Simulation summary

At the HSE06 level, a neutral Br-on-Cl antisite in Tl2SeCl2Br4 (space group I4/m) (36-atom cell, from the pure elements) (remark: doubtful: it includes the strain energy of another functional's geometry) shows an E_f of 0.3 eV.

At the PET-OMAD-S (machine-learned potential) level, neutral N_C in C2N5Zr7 (space group #2) (28-atom simulation cell, with respect to the elemental phases) shows an E_f of -1.8 eV.

At the mBEEF level, neutral Hg_Zn (next to 4 Te) in HgSeTeZn (space group #156) (32-atom simulation cell, with respect to the elemental phases) (remark: doubtful: it includes the strain energy of another functional's geometry) shows an E_f of 0.6 eV.

At the r²SCAN level, neutral Cu_i in K2N4TiW (space group #82) (40-atom simulation cell, with respect to the elemental phases) shows an E_f of 2.7 eV.

According to vdW-DF2, neutral V_S (site 1 of 5) in Mo3ReS5Se3 (space group #8) (24-atom simulation cell, with respect to the elemental phases) (remark: doubtful: it includes the strain energy of another functional's geometry) has an E_f of 2.7 eV.

According to LDA, a neutral Pd vacancy in LiPd2 (space group Fd-3m) (24-atom cell, Li-rich) (remark: doubtful: it includes the strain energy of another functional's geometry) has an E_f of 2.0 eV.

According to PBEsol, a neutral Ga-on-As antisite (site 4 of 4) in GaAl3As4 (space group P3m1) (32-atom cell, from the pure elements) (remark: doubtful) has an E_f of 2.6 eV.

At the PBEsol level, neutral V_Pd (11-fold site) in CaIn2Pd4Sr (space group #187) (32-atom simulation cell, with respect to the elemental phases) shows an E_f of 1.1 eV.

At the PET-OMat-S (machine-learned potential) level, a neutral Pt vacancy in PtNi2Si3 (space group R3m) (24-atom cell, from the pure elements) shows an E_f of 1.9 eV.

At the HSE06 level, neutral V_Rb (next to 4 Cu, 4 S and 1 Te) in Cu2Rb2STe (space group #38) (36-atom simulation cell, with respect to the elemental phases) (remark: doubtful: it includes the strain energy of another functional's geometry) shows an E_f of 2.9 eV.

At the PBEsol level, neutral V_W (next to 2 Mo and 6 W) in MoW7 (space group #229) (supercell of 32 atoms, under molybdenum-rich conditions) (remark: doubtful) shows an E_f of 3.5 eV.

At the r²SCAN level, neutral V_Te (site 3 of 9) in Bi2Sb4Te9 (space group #156) (45-atom simulation cell, with respect to the elemental phases) (remark: doubtful: it includes the strain energy of another functional's geometry) shows an E_f of 1.6 eV.

At the PBEsol level, neutral V_Pd in HKPd (space group #63) (36-atom simulation cell, with respect to the elemental phases) shows an E_f of 0.4 eV.

At the PET-OMAD-S (machine-learned potential) level, neutral V_Pt in Al4Ni3Pt (space group #139) (32-atom simulation cell, with respect to the elemental phases) shows an E_f of 2.0 eV.

According to MS0, neutral Ag_i in Ag6CaLa2 (space group #191) (27-atom simulation cell, with respect to the elemental phases) (remark: doubtful: it includes the strain energy of another functional's geometry) has an E_f of 0.2 eV.

At the PBEsol level, a neutral Cu interstitial in Zn2SSe (space group Pmc21) (32-atom cell, from the pure elements) shows an E_f of 2.7 eV.

At the LDA level, neutral V_Si (site 4 of 5) in Si5Sn7 (space group #6) (supercell of 24 atoms, under silicon-rich conditions) (remark: doubtful: it includes the strain energy of another functional's geometry) shows an E_f of 1.6 eV.

At the HSE06 level, a neutral Li interstitial in CaScCuSe3 (space group P21/m) (24-atom cell, from the pure elements) (remark: doubtful: it includes the strain energy of another functional's geometry) shows an E_f of -0.3 eV.

According to PBEsol, a neutral Ga vacancy (site 4 of 4) in Ga2AlN3 (space group Pm) (48-atom cell, from the pure elements) has an E_f of 7.6 eV.

According to r2SCAN+D4+SOC, neutral Bi_In in BiIn2Mg (space group #123) (32-atom simulation cell, with respect to the elemental phases) (remark: doubtful: it includes the strain energy of another functional's geometry) has an E_f of 0.1 eV.

At the HSE06 level, neutral P_i in Al5Ga3P8 (space group #38) (32-atom simulation cell, with respect to the elemental phases) (remark: doubtful: it includes the strain energy of another functional's geometry) shows an E_f of 3.8 eV.

At the HSE06 level, a neutral Ag-on-La antisite in LaAg2O4 (space group C2/c) (28-atom cell, from the pure elements) (remark: doubtful: it includes the strain energy of another functional's geometry) shows an E_f of 9.6 eV.

At the MACE-MPA-0 (machine-learned potential) level, neutral Sb_Al (next to 3 As and 1 Sb) in AlAsGaSb (space group #160) (32-atom simulation cell, with respect to the elemental phases) shows an E_f of 1.4 eV.

At the LDA level, neutral V_O in CaLu2O4 (space group #227) (28-atom simulation cell, with respect to the elemental phases) (remark: doubtful: it includes the strain energy of another functional's geometry) shows an E_f of 7.1 eV.

According to r2SCAN+D3(BJ), neutral V_S (site 2 of 2) in KS2Ti (space group #160) (28-atom simulation cell, with respect to the elemental phases) has an E_f of 4.1 eV.

At the OFR2 level, a neutral Ni interstitial in TiMoNi4Si9 (space group Cm) (45-atom cell, from the pure elements) (remark: doubtful: it includes the strain energy of another functional's geometry) shows an E_f of -0.7 eV.

At the PBEsol level, a neutral Pb-on-Zr antisite (8-fold site) in Zr5Pb3Sb (space group P63/mcm) (36-atom cell, from the pure elements) shows an E_f of 2.3 eV.

At the MS2 level, neutral Rh_Ni in Ge2Ni2PtRh (space group #99) (24-atom simulation cell, with respect to the elemental phases) (remark: doubtful: it includes the strain energy of another functional's geometry) shows an E_f of 0.2 eV.

According to HSE06, a neutral Si-on-Mg antisite in Mg2IrSi2 (space group P4/mbm) (40-atom cell, from the pure elements) (remark: doubtful: it includes the strain energy of another functional's geometry) has an E_f of 1.2 eV.

According to LDA, neutral Br_Y in a sheet of Br3Y (supercell of 32 atoms, under bromine-rich conditions) (remark: doubtful: it includes the strain energy of another functional's geometry) has an E_f of 0.4 eV.

According to r²SCAN, neutral H_i in AlGa5Sb6 (space group #25) (24-atom simulation cell, with respect to the elemental phases) has an E_f of 1.6 eV.

At the TM level, neutral Se_Te in CuSe4Ta4Te4 (space group #216) (52-atom simulation cell, with respect to the elemental phases) (remark: doubtful: it includes the strain energy of another functional's geometry) shows an E_f of -0.2 eV.